Computed values

Zn2Mg3O5(0 1 0) surface (space group Immm, orthorhombic) (4.3 Å thin film) was studied in PBE+D3(BJ) (remark: doubtful: it includes the strain energy of another functional's geometry), where its surface energy γ equals 1.2 J/m².
Within PBE+D3(BJ), Mg5S3Se2(11-20) surface (space group R3m, rhombohedral) (6.2 Å thin film) (remark: doubtful: it includes the strain energy of another functional's geometry) is found to have a surface energy γ of 0.7 J/m².
Within DFT-PBE, the (010) surface of CaMgSi (space group Pnma) (6.6 Å film) (remark: doubtful: it includes the strain energy of another functional's geometry) is found to have a surface energy γ of 1.1 J/m².
TiYGe(1 0 0) surface (space group P4/nmm, tetragonal) (10.0 Å thin film) was studied in DFT-PBE (remark: doubtful: it includes the strain energy of another functional's geometry), where its surface energy γ equals 1.5 J/m².
Within DFT-PBEsol, the (001) surface of KF (space group Fm-3m) (13.5 Å film) is found to have a surface energy γ of 0.2 J/m².
ZnMgO2(11-20) surface (space group P3m1, trigonal) (8.2 Å thin film) was studied in r2SCAN+rVV10 (remark: doubtful: it includes the strain energy of another functional's geometry), where its surface energy γ equals 1.5 J/m².
NiCoFe(0 1 0) surface (space group Imm2, orthorhombic) (7.0 Å thin film) was studied in DFT-PBE (remark: doubtful: it includes the strain energy of another functional's geometry), where its surface energy γ equals 2.7 J/m².
Ga2CaAs2(11-20) surface (space group R-3m, rhombohedral) (6.1 Å thin film) was studied in PET-OMat-S (machine-learned potential), where its surface energy γ equals 0.7 J/m².